DFT results

NbSe2Cl2, sheet, +1% uniaxial strain in its plane, at right angles to a shortest lattice vector / r2SCAN / electron effective mass: 1.47 m_e
LuGa2Al4P7 [Imm2], at 1 GPa / PBEsol / electron effective mass: 2.12 m_e
Mg4ZnCdO6 [C2], +2% uniaxial strain along [010] / PBEsol / electron effective mass: 0.27 m_e
Al2Se3 [I41md] / PBEsol / electron effective mass: 0.31 m_e
AuBiO2 [C2/m] / MGGAC / electron effective mass: 0.30 m_e
Al2TiO5 [Pnnm], at 10 GPa / MS2 / electron effective mass: 2.05 m_e
Li2Bi2ZrO4Se2 [I4/mmm] / r²SCAN+rVV10 / electron effective mass: 0.35 m_e
Li8SnGeO8 [Amm2], +4.5% shear strain between [010] and [001] / WC / electron effective mass: 0.57 m_e
CCl3F3Sn [C2/m] / HSE06+D3(BJ) (remark: doubtful) / electron effective mass: 2.32 m_e
Ca2Pb3O8 [C2/m] / TM / electron effective mass: 0.32 m_e
MgIn2HfN4 [P2/m] / HSE06 / electron effective mass: 0.28 m_e
KHCl2 [R-3m] / LDA / electron effective mass: 0.49 m_e
AuCl3 [P2_1/c], +3% biaxial strain in the (001) plane / LDA / electron effective mass: 1.86 m_e
zincblende ZnTe, +2.25% shear strain between [110] and [001] / r2SCAN / electron effective mass: 0.11 m_e; vs experimental value: unstrained ZnTe (F-43m): electron mass = 0.12 m_e (weighted average over directions)
BiNbO4 [Cmc2_1], +1% uniaxial strain along [010] / PBEsol (remark: doubtful) / electron effective mass: 0.79 m_e
C2H9N4O4P [Cc], at 2 GPa / r²SCAN+D3(BJ) (remark: doubtful) / electron effective mass: 3.83 m_e
rhombohedral Bi2Te3 [R-3m], +2.4% uniaxial strain along [0001] / r²SCAN+D3(BJ) / electron effective mass: 0.13 m_e; vs experimental value: unstrained Bi2Te3 (tetradymite, R-3m): electron mass = 0.58 m_e (density-of-states)
Sb4S2Se3Te [Pm] / mTASK / electron effective mass: 0.40 m_e
Cd3ZnS2Te2 [P3m1] / AK13 / electron effective mass: 0.26 m_e
C8H9BrN2O3 [P-1] / rVV10 (remark: doubtful) / electron effective mass: 4.12 m_e
BiAlB2O6 [C2], +3.38% shear strain between [100] and [010] / LDA / electron effective mass: 0.84 m_e
AlTe [C2/m] / r²SCAN+D3(BJ) / electron effective mass: 0.45 m_e
GeO [Cmce] / rev-vdW-DF2 / electron effective mass: 0.39 m_e
MnNb2O6 [P4_2/mnm] / r2SCAN (remark: doubtful) / electron effective mass: 1.25 m_e
C18H10Cl2 [P-1] / r²SCAN+D3(BJ)-ATM (remark: doubtful) / electron effective mass: 4.51 m_e
Cs2Au2HfSe4 [C222] / LMBJ / electron effective mass: 0.34 m_e
Ca2Hf2S3O3 [Fmm2], on the lattice of Ca2Ti2S3O3 / PBEsol / electron effective mass: 0.50 m_e
HgN2 [C2/m] / PBEsol / electron effective mass: 0.15 m_e
Ga2Hf2O7 [C2/m] / r2SCAN / electron effective mass: 0.43 m_e
SnGe4Se3Te2 [I4mm], +1% biaxial strain in the (110) plane / r2SCAN / electron effective mass: 0.17 m_e
NaAlO2 [P6_3/mmc] / PBEsol+D3 / electron effective mass: 0.36 m_e
BaIn2SnO6 [R-3] / HSE06 / electron effective mass: 0.35 m_e